DFT results

Ag3Sn2Ge3P6 (I-43m), Ag vacancy by HSE => (−/0) charge transition level above the VBM 0.02 eV, (−/0) charge transition level below the CBM 0.48 eV